Simulation summary

Ga2RuTh in No. 11 / DFT (r2SCAN) / N(EF) 0.41 per eV per atom
Ru3Mo in No. 25 / DFT (r2SCAN) / N(EF) 0.91 per eV per atom
La4IrTe2S in P2/m / r2SCAN+rVV10 / N(EF) 0.72 per eV per atom
RuTi2Zr in No. 123 / DFT (r2SCAN) / N(EF) 0.88 per eV per atom
RhPtO2 in No. 166 / DFT (r2SCAN) / N(EF) 0.092 per eV per atom
Ir2CoFe in No. 123 / DFT (r2SCAN) / N(EF) 0.61 per eV per atom
La6Ni2Ge in Immm / DFT (r2SCAN) / N(EF) 0.89 per eV per atom
Sn9Y2Ca in No. 123 / DFT (r2SCAN) / N(EF) 0.54 per eV per atom